{"compound": "tetragonal SrMg₄Ag₂", "space_group": "P4₂/mnm", "system": "(001) slab, 11.4 Å thick film", "method": "vdW-DF-C09", "remark": "doubtful", "density of states within about 0.2 eV of the Fermi level [states/eV per atom]": 0.475}
{"compound": "trigonal CuZnTe₂", "space_group": "P3m1", "system": "(112̄0) slab, 4.1 Å thick film", "method": "r2SCAN", "density of states within about 0.2 eV of the Fermi level [states/eV per atom]": 0.474}
{"compound": "Hf6ZnSn2", "space_group": "P-62m", "system": "(10-10) surface, 6.6 Å film", "method": "HSE06", "density of states within about 0.2 eV of the Fermi level [states/eV per atom]": 0.963}
{"compound": "tetragonal IrRh₃", "space_group": "I4/mmm", "system": "(100) slab, 5.7 Å thick film", "method": "r2SCAN", "density of states within about 0.2 eV of the Fermi level [states/eV per atom]": 1.405}
{"compound": "V₂CSn MAX phase", "space_group": "P6₃/mmc", "method": "r²SCAN+D3(BJ)-ATM+SOC", "density of states within about 0.2 eV of the Fermi level [states/eV per atom]": 0.672}
{"compound": "monoclinic Ta₂Nb₉", "space_group": "C2/m", "system": "(001) slab, 18.6 Å thick film", "method": "r2SCAN", "density of states within about 0.2 eV of the Fermi level [states/eV per atom]": 1.309}
{"compound": "tetragonal MnFe₃", "space_group": "P4/mmm", "system": "(110) slab, 7.8 Å thick film", "method": "PBEsol", "density of states within about 0.2 eV of the Fermi level [states/eV per atom]": 1.179, "spin polarisation near the Fermi level [%]": 18.56, "largest spin moment on one atom [μB]": 2.467}
{"compound": "AuCu3", "space_group": "Pmmm", "system": "(110) surface, 8.6 Å film", "method": "r²SCAN+rVV10+SOC", "density of states within about 0.2 eV of the Fermi level [states/eV per atom]": 0.310}
{"compound": "orthorhombic Mg₂PtPd₃", "space_group": "Cmmm", "system": "(100) slab, 4.0 Å thick film", "method": "optB88-vdW", "remark": "doubtful", "density of states within about 0.2 eV of the Fermi level [states/eV per atom]": 0.702}
{"compound": "orthorhombic Ti₃Ni", "space_group": "Cmcm", "system": "(001) slab, 8.2 Å thick film", "method": "vdW-DF2", "density of states within about 0.2 eV of the Fermi level [states/eV per atom]": 1.514}
{"compound": "LaAuGe", "system": "(11-20) film, about 9 Å thick (on the ordered crystal's own axes), with Cd for the outermost Au", "method": "HSE06", "density of states within about 0.2 eV of the Fermi level [states/eV per atom]": 0.808}
{"compound": "Nb2CoAl3", "space_group": "P63/mmc", "system": "(10-10) surface, 13.3 Å film", "method": "optB86b-vdW", "density of states within about 0.2 eV of the Fermi level [states/eV per atom]": 0.647}
{"compound": "cubic ScZrZn₂", "space_group": "Fm3̄m", "system": "(110) slab, 4.7 Å thick film", "method": "HSE06", "remark": "doubtful", "density of states within about 0.2 eV of the Fermi level [states/eV per atom]": 0.716}
{"compound": "orthorhombic Pt₃Si", "system": "(100) slab, 5.5 Å thick film", "method": "HSEsol", "density of states within about 0.2 eV of the Fermi level [states/eV per atom]": 0.480}
{"compound": "tetragonal Mg₈Bi", "space_group": "I4/mmm", "system": "(101) slab, 12.1 Å thick film", "method": "PBEsol", "density of states within about 0.2 eV of the Fermi level [states/eV per atom]": 0.491}
{"compound": "rhombohedral AgRu", "space_group": "R3̄m", "system": "(112̄0) slab, 6.8 Å thick film", "method": "LDA", "density of states within about 0.2 eV of the Fermi level [states/eV per atom]": 1.246}
{"compound": "tetragonal TiRh₅Ga₄", "space_group": "P4/mmm", "system": "(110) slab, 8.3 Å thick film", "method": "HSE12s", "density of states within about 0.2 eV of the Fermi level [states/eV per atom]": 0.339}
{"compound": "BaScAu", "space_group": "P4/nmm", "system": "(100) surface, 12.0 Å film", "method": "PBEsol", "density of states within about 0.2 eV of the Fermi level [states/eV per atom]": 1.510}
{"compound": "rhombohedral BaPt₃", "space_group": "R3̄m", "system": "(112̄0) slab, 6.8 Å thick film", "method": "HSE06", "density of states within about 0.2 eV of the Fermi level [states/eV per atom]": 0.600}
{"compound": "monoclinic Au₄Sn₂Bi₃", "space_group": "C2/m", "system": "(100) slab, 11.8 Å thick film", "method": "MS-B86bl", "remark": "doubtful", "density of states within about 0.2 eV of the Fermi level [states/eV per atom]": 0.344}
{"compound": "BaCuSe₂", "system": "film, in (001) orientation,, roughly 9 angstroms thick, using the ordered phase's crystallographic axes, outermost selenium atoms replaced by sulfur", "method": "HSE06", "density of states within about 0.2 eV of the Fermi level [states/eV per atom]": 0.184}
{"compound": "YCo2Ge2", "space_group": "P4/nmm", "system": "(100) surface, 6.0 Å film", "method": "HSE06", "density of states within about 0.2 eV of the Fermi level [states/eV per atom]": 0.312}
{"compound": "Mg4Pt5Al", "space_group": "P4/mmm", "system": "(101) surface, 8.6 Å film", "method": "PBEsol", "density of states within about 0.2 eV of the Fermi level [states/eV per atom]": 0.315}
{"compound": "cubic Co₃Al", "space_group": "Fm3̄m", "system": "(110) slab, 4.0 Å thick film", "method": "PBEsol+SOC", "density of states within about 0.2 eV of the Fermi level [states/eV per atom]": 1.227, "largest spin moment on one atom [μB]": 1.725, "largest orbital moment on one atom, in size [μB]": 0.105}